Simulation summary

Q: What does r²SCAN give for NpY2La3N6 in C2/m?
A: The nearest neighbours (Np–N) is 2.41 Å, the nearest neighbours (Y–N) is 2.49 Å and the nearest neighbours (La–N) is 2.61 Å.

Task: estimate the HSE06 result for TlFr2F3 in Cmcm.
Answer: computed band gap 3.57 eV